Computed values

| formula | space group | system | functional | result |
|---|---|---|---|---|
| Ge$_{2}$C | I$\bar{4}$m2 | - | r2SCAN meta-GGA | density of states within about 0.2 eV of the Fermi level 0.027 states/eV per atom |
| CsRbCdZnF$_{6}$ | F$\bar{4}$3m | - | CAM-B3LYP | shear modulus (Hill average) 32.01 GPa; Young's modulus (Hill average) 83.48 GPa; highest zone-centre vibration of the computed cell 480.1 cm⁻¹; energy of mixing from Rb2CdZnF6 and Cs2CdZnF6 in the Fm-3m structure 2.838 meV/atom; Poisson's ratio (Hill average) 0.304; longitudinal speed of sound in a polycrystal 4.643 km/s |
| AlN (aluminium nitride) | P4$_{2}$/mnm | +3% strain along the [110] axis, no transverse cell relaxation | r2SCAN meta-GGA | energy relative to the unstrained cell 10.28 meV/atom; uniaxial stress, positive in tension 10.35 GPa |
| TlScF6 | R-3 | - | DFT (PBEsol) | calculated smallest direct gap 4.164 eV |